Computed values

Ga<sub>2</sub>ScB<sub>3</sub>N<sub>6</sub> (P-62m, hexagonal) (using the Ga<sub>2</sub>AlB<sub>3</sub>N<sub>6</sub> cell parameters) was studied in r2SCAN+D3(BJ), where its theoretical minimum vertical band gap equals 1.312 eV.

Within WC, Ba<sub>5</sub>Sb<sub>2</sub>OSe (P4/mmm, tetragonal) is found to have a theoretical minimum vertical band gap of 0.512 eV.

C<sub>4</sub>H<sub>9</sub>NSe<sub>3</sub> (P2<sub>1</sub>2<sub>1</sub>2<sub>1</sub>, orthorhombic) was studied in TASK, where its theoretical minimum vertical band gap equals 1.697 eV.

K4Au2PBi (Amm2) (-1% uniaxial strain along [100]) was studied in DD-r2SCANH, where its theoretical minimum vertical band gap equals 1.876 eV.

ordered In<sub>0.75</sub>Ga<sub>0.25</sub>Te (P3m1, trigonal) was studied in DFT-HSE06, where its theoretical minimum vertical band gap equals 0.714 eV.

Within DFT-HSE06, BaSn<sub>2</sub>Te<sub>3</sub> (barium tin telluride) (P-3m1, trigonal) (under uniaxial strain of +1.2% in the [0001] direction) is found to have a theoretical minimum vertical band gap of 0.989 eV, a ΔE vs. the undeformed cell of 0.638 meV per atom and a longitudinal stress in uniaxial tension (+) or compression (−) of 0.492 GPa.

Within DFT-HSE06, Cu<sub>3</sub>AgNb<sub>4</sub>O<sub>12</sub> (copper silver niobium oxide) (P1, triclinic) is found to have a theoretical minimum vertical band gap of 2.051 eV.

In experiments on unstrained ZnSiP2 (chalcopyrite, I-42d), the smallest direct gap is 2.96 eV (298 K, at Gamma). Within TASK, zinc silicon phosphide (ZnSiP<sub>2</sub>) (Pna2<sub>1</sub>, orthorhombic) (under uniaxial strain of +1.5% in the [100] direction) is found to have a theoretical minimum vertical band gap of 2.427 eV.

Within DFT-HSE06, In2Ga5P6Sb (R3m) (+1.5% biaxial strain in the (0001) plane) is found to have a theoretical minimum vertical band gap of 0.700 eV, a ΔE vs. the undeformed cell of 4.945 meV per atom and an average in-plane stress (tensile positive) of 2.421 GPa.

Al2GaInBSb5 (No. 8) was studied in B1WC, where its theoretical minimum vertical band gap equals 0.823 eV.

In the lab, unstrained SnO2 (P42/mnm) shows a band gap of 3.5 eV (approximate). Within QSGW, pyrite-type stannic oxide (Pa-3, cubic) (under +3.38% shear between [110] and [001]) is found to have a theoretical minimum vertical band gap of 3.532 eV.

Within DFT-HSE06, GeSnSSe<sub>3</sub> (Cm, monoclinic) (using the TiSnSSe<sub>3</sub> cell parameters) is found to have a theoretical minimum vertical band gap of 1.201 eV.

MgPb<sub>3</sub>Se<sub>2</sub>Te<sub>2</sub> (Cmmm, orthorhombic) was studied in BEEF-vdW, where its theoretical minimum vertical band gap equals 0.613 eV.

ytterbium oxychloride (YbOCl) (R-3m, rhombohedral) (-3% [11-20] uniaxial strain, lateral dimensions fixed) was studied in HSE06+D3 (remark: 4f levels left out), where its theoretical minimum vertical band gap equals 6.534 eV, its ΔE vs. the undeformed cell equals 8.177 meV per atom and its longitudinal stress in uniaxial tension (+) or compression (−) equals -4.753 GPa.

K<sub>2</sub>PbSnGeSe<sub>4</sub> (Cm, monoclinic) was studied in CAM-B3LYP, where its theoretical minimum vertical band gap equals 4.104 eV and its median optical excitation energy equals 7.228 eV.

Ag2HfSSe2 (C2/m) was studied in DFT (LDA), where its theoretical minimum vertical band gap equals 0.727 eV.